Formula & Space group & Case & Theory & Remark & Result \\
\hline
β-Si3N4(0001) with 6.0 OH and 6.0 NH per nm² & - & band of the symmetric Hf-Cl stretch of Cl bonded to Hf (one mode per cell) at the reacting site after the step O-H* + HfCl4 → O-HfCl3* + HCl, 1.5 nm² cell & rev-vdW-DF2 & such values missed their lab check in r2SCAN+rVV10; the product may have lower forms; less sure, as it couples to atoms that were held & vibrational frequency in the harmonic approximation 364 cm^-1 \\
α-cristobalite SiO₂(101) surface with 4.9 single silanol groups per nm² & - & band of the bend of MoH bonded to three Cl and O (one mode per cell) at the reacting site after the step O-MoCl4* + SiH4 → O-MoHCl3* + SiH3Cl (earlier: MoCl5 binds at O-H and loses Cl as HCl), 1.6 nm² surface cell & r²SCAN+rVV10 & such values missed their lab check in r2SCAN+rVV10; noisy force constants; the product may have lower forms & vibrational frequency in the harmonic approximation 841 cm^-1; harmonic frequency with H replaced by D 601 cm^-1 \\
clean Si(111)-(2×2) adatom surface & - & band of the Si-B stretch of BH3 bonded to Si (one mode per cell) at the reacting site after the step B2H6(g) → BH3* + BH3(g) (at an adatom and the nearest rest atom (bare Si and bare Si)), 1.5 nm² surface cell & rev-vdW-DF2 & the product may have lower forms & vibrational frequency in the harmonic approximation 530 cm^-1 \\
wurtzite BeO & P63mc & interstitial H next to interstitial H, charge 0, C3v symmetry, local vibrational mode: the highest of 3, mainly a stretch of H-H & PBEsol at r²SCAN's lattice & - & vibrational frequency in the harmonic approximation 4522 cm^-1 \\
polar orthorhombic hafnium oxide & Pca2₁, no. 29 & C_O-Si_Hf, charge +2, at a 4-fold site of O, C1 symmetry, local vibrational mode: the 2nd highest of 3 & r2SCAN & its lab check passed, but had no case like this; the structure may be metastable in r2SCAN & vibrational frequency in the harmonic approximation 904 cm^-1; vibrational wavenumber in the harmonic approximation using a cell with 96 sites and a single k point 906 cm^-1; ω_harm (¹²C → ¹³C at the defect's C) 900 cm^-1; harmonic frequency with the defect's ²⁸Si replaced by ³⁰Si 894 cm^-1; harmonic vibrational frequency with ¹⁸O substituted for ¹⁶O at an O site 1.64 Å from the defect Si atom 886 cm^-1 \\
2H-molybdenum disulfide & P6₃/mmc, no. 194 & F_S-O_S, 2H polytype, at the measured lattice, charge +1, C3v symmetry, local vibrational mode: the 2nd highest of 3, 2-fold degenerate & HSE06 & - & vibrational frequency in the harmonic approximation 522 cm^-1 \\
hydroxyl-terminated α-Al₂O₃(0001) (15.3 μ-OH/nm²) & - & band of the O-H stretch of OH bonded to two Al (one mode per cell) at the reacting site after the step O-SiMe3* + AlMe3 → O-AlMe2* + SiMe4 (earlier: SiMe3(NMe2) binds at O-H and loses NMe2 as HNMe2), 1.4 nm² surface cell & rev-vdW-DF2 & such values missed their lab check in r2SCAN+rVV10; the product may have lower forms & vibrational frequency in the harmonic approximation 3727 cm^-1 \\
amorphous InGaZnO4 with 6.9 OH per nm² & - & band of the Hf-O stretch of O bonded to Ga and Hf (mixed with the Ga-O stretch of O bonded to Ga and Hf; one mode per cell) at the reacting site after the step O-H* + HfCl4 → O-HfCl3* + HCl, 1.2 nm² cell & r²SCAN+rVV10 & such values missed their lab check in r2SCAN+rVV10; one small patch, and a learned potential made the glass; the product may have lower forms & vibrational frequency in the harmonic approximation 832 cm^-1; harmonic frequency with H replaced by D 837 cm^-1 \\
gallium arsenide (GaAs) & - & Nᵢ, charge +1, Cs symmetry, local vibrational mode: the 3rd highest of 3 & HSE06 at r²SCAN's lattice & the structure may be metastable in r2SCAN; may lie within the host's longitudinal optical band & vibrational wavenumber in the harmonic approximation using a cell with 64 sites and a single k point 302 cm^-1 \\
bare Mo(110) & - & band of the Mo-O stretch of O bonded to Mo (one mode per cell) at the reacting site after the step MoOCl4 → MoOCl3* + Cl*, 1.1 nm² cell & PBEsol & such values missed their lab check in r2SCAN+rVV10; the product may have lower forms & vibrational frequency in the harmonic approximation 929 cm^-1 \\
zinc-blende CdTe & F-43m & Cl on Te's site next to interstitial H, charge 0, Cs symmetry, local vibrational mode: the 3rd highest of 4, a bend or wag of H across its bonds to Cd and Cd & PBEsol at r²SCAN's lattice & - & vibrational wavenumber in the harmonic approximation using a cell with 64 sites and a single k point 434 cm^-1 \\
clean Ru(0001) & - & band of the bend of SiH bonded to three Ru (mixed with the antisymmetric stretch of H bonded to Ru and Si; the 2nd highest in wavenumber of 3 such; one mode per cell) at the reacting site before the step Cl* + SiH3* → SiH3Cl (earlier: SiH3Cl dissociates at its bond to Cl), 1.0 nm² surface cell & r²SCAN+rVV10 & such values missed their lab check in r2SCAN+rVV10 & vibrational frequency in the harmonic approximation 573 cm^-1; harmonic frequency with H replaced by D 433 cm^-1 \\
zinc-blende ZnS(110), with one H2S for each top Zn, a third of them split into SH and H & - & band of the antisymmetric C-H stretch of CH3 bonded to Si (6 modes per cell) at the reacting site after the step S-H* + SiMe3(NMe2) → S-SiMe3* + HNMe2, 1.2 nm² cell & rev-vdW-DF2 & the product may have lower forms & ω_harm (intensity-weighted mean) 3014 cm^-1 \\
bixbyite indium oxide & - & N_O-W_In, charge +2, C1 symmetry, local vibrational mode: the highest of 6, mainly a stretch of W-N & HSE06 at r²SCAN's lattice & its lab check passed, but had no case like this & vibrational frequency in the harmonic approximation 947 cm^-1 \\
gallium nitride (GaN) & - & Ca_Ga-Beᵢ, charge +1, C1 but nearly Cs symmetry, local vibrational mode: the 3rd highest of 9 found about its light atoms, mostly of atoms other than the defect's Be & HSE06 at r²SCAN's lattice & further local modes may be missing; may lie within the host's longitudinal optical band & vibrational frequency in the harmonic approximation 761 cm^-1 \\
wurtzite AlN & P63mc & B on Al's site next to Ga on Al's site, charge +1, C1 symmetry, local vibrational mode: the highest of 2 & r2SCAN & - & vibrational frequency in the harmonic approximation 962 cm^-1; harmonic wavenumber ν̃ after ¹¹B → ¹⁰B isotope substitution of the defect boron atom 991 cm^-1; ν̃_harm (¹⁴N → ¹⁵N at an N 1.52 Å from the defect B) 957 cm^-1 \\
baddeleyite (zirconia) & - & C_O-Y_Zr, charge +2, at a 3-fold site of O, C1 symmetry, local vibrational mode: the 2nd highest of 2, mainly a stretch of O-C & RPBE at r²SCAN's lattice & its lab check passed, but had no case like this & vibrational frequency in the harmonic approximation 916 cm^-1 \\
zinc-blende InP & F-43m & Be on In's site next to O on P's site, charge 0, C3v symmetry, local vibrational mode: the 4th highest of 8, mostly of atoms other than the defect's Be and O & r2SCAN & may lie within the host's longitudinal optical band & vibrational frequency in the harmonic approximation 346 cm^-1 \\